DFT (r2SCAN) run on Ag2 Ni1 W1 [P4/mmm, #123] finished: volume per atom = 15 Å³/atom
DFT (r2SCAN) run on Zn2GaAl [C2/m], at 16 GPa (remark: without LO-TO splitting) finished: highest optical phonon frequency at Γ = 338 cm⁻¹
r2SCAN+SOC run on C1 Si1 Sn1 [Imm2, #44], biaxial ε_∥ = -1.2%, (001) plane finished: D(E) averaged from about 0.2 eV below to about 0.2 eV above E_F = 0.191 states/eV per atom, E_strain = 2.786 meV/atom, mean in-plane stress (negative in compression) = -2.242 GPa
DFT (PBEsol) run on CaMgAu2Ga [I-4m2] finished: basal-plane ρλ = 10.63 10⁻¹⁶ Ω m², ρ_0λ along c = 12.87 10⁻¹⁶ Ω m², Poisson's ratio ν_H in the Hill approximation = 0.418
rVV10 run on Pt2 S4 Se4 Sn1 W1 [C2/m, #12] finished: compression modulus = 46 GPa
PBEsol+D3(BJ) run on chalcopyrite CuGaTe2, uniaxial strain ∥ [110]: +1.5% finished: volume per atom = 26 Å³/atom
EDIP (force field) run on C1 Si1 [P42/mnm, #136], biaxial ε_∥ = -0.8%, (001) plane finished: E_strain = 1.641 meV/atom, mean in-plane stress (negative in compression) = -2.860 GPa
TM run on Cd1 Mg1 Se2 [P-4m2, #115], (001)-plane biaxial strain: -3.6%, cell clamped out of plane finished: computed VBM–CBM gap = 1.9 eV